MACE-MPA-0 (machine-learned potential) predicts that Zn5Cu4 (space group I4/mmm) has an enthalpy of formation of -0.1 eV atom⁻¹.
DFT (LDA) predicts that AlSBr (space group P3m1) (remark: doubtful: it includes the strain energy of another functional's geometry) has an enthalpy of formation of -1.3 eV atom⁻¹.
DFT-HSE06 predicts that RbSnH (space group Ama2) has an enthalpy of formation of -0.2 eV atom⁻¹.
r²SCAN+D3(BJ)+SOC predicts that TiPt2 (space group I4/mmm) has an enthalpy of formation of -0.9 eV atom⁻¹.
optPBE-vdW gives Na2CdGeTe2Se2 (space group C2) an enthalpy of formation of -0.6 eV atom⁻¹.
DFT-r2SCAN gives Sr2NiAl (space group R3m) an enthalpy of formation of -0.2 eV atom⁻¹.
SevenNet-l3i5+D3(BJ) (machine-learned potential) gives Hf2TiGeO8 (space group C222) an enthalpy of formation of -2.9 eV atom⁻¹.
DFT-PBEsol predicts that ordered InP0.25As0.75 (space group P-4m2) has an enthalpy of formation of -0.2 eV atom⁻¹.
MACE-MPA-0 (machine-learned potential) predicts that ScInCdSe3 (space group Cmcm) has an enthalpy of formation of -0.9 eV atom⁻¹.
DFT (LDA) gives Ti3NbCo4Ni2Al2 (space group Cm) (remark: doubtful: it includes the strain energy of another functional's geometry) an enthalpy of formation of -0.5 eV atom⁻¹.
DFT-HSE06 predicts that BaSr2ZrAl2O9 (space group P-3m1) has an enthalpy of formation of -2.8 eV atom⁻¹.
rVV10 predicts that VTeCl (space group C2/m) has an enthalpy of formation of -0.8 eV atom⁻¹.
r²SCAN+D3(BJ) gives ordered SrBr0.75Cl1.25 (space group Pm) an enthalpy of formation of -2.8 eV atom⁻¹.
DFT-HSE06 predicts that Ni5Au (space group P4/mmm) (remark: doubtful) has an enthalpy of formation of 0.0 eV atom⁻¹.
DFT-HSE06 gives Sc2SnS (space group R-3m) (remark: doubtful: it includes the strain energy of another functional's geometry) an enthalpy of formation of -1.3 eV atom⁻¹.
SevenNet-l3i5 (machine-learned potential) gives Au4Cr (space group I4/m) (remark: not the ground state) an enthalpy of formation of 0.0 eV atom⁻¹.
Experimentally, HgF2 (Fm-3m) has a formation enthalpy of -422.58 kJ/mol, or -1.4599 eV/atom (298 K). PBEsol+D3(BJ) gives HgF2 (space group Pnma) an enthalpy of formation of -1.6 eV atom⁻¹.
DFT-PBEsol gives Hf4PdZn (space group Cmmm) an enthalpy of formation of -0.4 eV atom⁻¹.
PET-OMat-S (machine-learned potential) gives Mn3CdTe4 (space group P-43m) (remark: not the ground state) an enthalpy of formation of -0.2 eV atom⁻¹.
MACE-MPA-0 (machine-learned potential) predicts that Ti3WCN (space group Imm2) has an enthalpy of formation of -0.8 eV atom⁻¹.
DFT-HSE06 predicts that TiMoGe4 (space group F222) has an enthalpy of formation of -0.3 eV atom⁻¹.
DFT-r2SCAN gives Be3ZnS3Se (space group P3m1) an enthalpy of formation of -1.1 eV atom⁻¹.
DFT-HSE06 predicts that BeMn3Te4 (space group Cm) has an enthalpy of formation of -0.6 eV atom⁻¹.
r²SCAN+rVV10 predicts that MgZnGeO4 (space group Imma) (remark: doubtful: it includes the strain energy of another functional's geometry) has an enthalpy of formation of -2.2 eV atom⁻¹.
DFT-PBEsol predicts that ScNi2Pb (space group Fm-3m) has an enthalpy of formation of -0.3 eV atom⁻¹.
DFT-r2SCAN gives MgYAu2Hg2 (space group P-3m1) an enthalpy of formation of -0.5 eV atom⁻¹.
PET-OMAD-S (machine-learned potential) gives PbGeP2 (space group I-42d) an enthalpy of formation of 0.1 eV atom⁻¹.
r²SCAN+SOC gives Rb2SnCd2Te4 (space group C2/m) an enthalpy of formation of -0.8 eV atom⁻¹.
DFT-PBEsol gives Si3N2O3 (space group Cmcm) an enthalpy of formation of -1.9 eV atom⁻¹.
DFT-r2SCAN gives V3S2 (space group I4/mmm) (remark: doubtful: it includes the strain energy of another functional's geometry) an enthalpy of formation of -0.8 eV atom⁻¹.
DFT-HSE06 gives RhAuSn2 (space group P-3m1) (remark: doubtful: it includes the strain energy of another functional's geometry) an enthalpy of formation of -0.4 eV atom⁻¹.
DFT-r2SCAN gives Ba2LuPdO6 (space group Fm-3m) an enthalpy of formation of -2.4 eV atom⁻¹.